Simulation summary

- SiF3 adsorbed on hydroxylated α-Al2O3(0001), with 15.3 bridging OH per nm², coverage 0.73 per nm², intact: r²SCAN+rVV10 minimum Si-O distance between adsorbate Si and surface O 1.96 angstrom, minimum H-bond length, surface O-H···F (H···acceptor distance) 2.12 angstrom, largest adsorption-induced change in Si-F bond length 0.045 angstrom
- SiH2Cl2 on OH/H-terminated Ge(100)-(2×1), one of each per dimer, with the OH groups all on one side of the dimer row, non-dissociative adsorption, θ = 0.78 nm⁻²: r²SCAN+rVV10 (remark: at best metastable, as a reacted form is lower in r2SCAN+rVV10) minimum Si-O distance between adsorbate Si and surface O 1.97 angstrom, minimum H-bond length, surface O-H···Cl (H···acceptor distance) 2.25 angstrom, largest adsorption-induced change in Si-Cl bond length 0.134 angstrom, largest adsorption-induced change in Si-H bond length 0.011 angstrom
- adsorption structure of SiH4 on bare, non-hydroxylated β-Ga2O3(010), non-dissociative adsorption, θ = 0.73 nm⁻²: r²SCAN+rVV10 (remark: partly dissociated, with a bond stretched by over 18%; the surface is metastable, as it has a lower form; at best metastable, as a reacted form is lower in r2SCAN+rVV10) minimum Si-O distance between adsorbate Si and surface O 1.82 angstrom, minimum H-Ga distance between adsorbate H and surface Ga 1.69 angstrom, largest adsorption-induced change in Si-H bond length 0.291 angstrom